Calculated properties

O-vacancy defect close to the HfO2-on-InP(001) interface (InP termination: In), 0.3 Å into the amorphous HfO2 from interface 1, the upper cation-terminated (001) face of InP against HfO2, at a site bonded to 1 Hf + 2 In by DFT (r2SCAN) (remark: one site in one model; one charge is only metastable; includes a wider rearrangement of the stack; not converged with the cell's size; a lower structure may be missing; the same calculation in HSE06 missed its lab check) -> trap energy ET − EV for the +2/+1 transition, with respect to the InP valence band 1.74 eV, trap energy ET − EV for the +2/0 transition, with respect to the InP valence band 1.24 eV